Simulation summary

Crystal; Space group; System; Theory; Remark; Result
YGaCl6; R-3; in the unit cell of BiGaCl6; HSE06; -; "C33 56.70 GPa; C44 26.58 GPa; ν_H 0.153; v_L (polycrystal) 3.821 km s⁻¹; polycrystalline shear wave velocity 2.445 km s⁻¹; Debye temperature from elastic constants 271.6 K"
TiFeCo4; F-43m; -; PBEsol; doubtful; "density 8.176 g/cm^3; average nearest-neighbor distance ⟨d_NN⟩ 2.430 Å; unit-cell edge length a 6.509 Å; average distance from the Ti site to its 16 nearest neighbors 2.729 Å"
Tl2PdF3Cl; Amm2; -; WC; -; bulk modulus B_0 26 GPa
Cu2HgSnSTe3; Cm; uniaxial strain ∥ [010]: +1%; PBEsol; -; calculated energy band gap 0.00 eV